pristine NiSi(010) in the Pnma setting with b as the smallest lattice parameter, surface Ni atom (bonded to 4 Si, and to Cl of the adsorbate; 0.1 Å above the adsorbate-free surface's top heavy atom) beside reacted PCl3 (split into Cl2P (on Ni and Si) and Cl (on Si)), 0.89 nm⁻² coverage / RPBE ΔSCF on r2SCAN+rVV10 geometries (remark: its lab check passed, but had no case like this; the thin slab distorts; the surface is metastable, as it has a lower form; other products may be lower) / core-level Ni 2p3/2 binding-energy shift (relative to the substrate's own line): -0.88 eV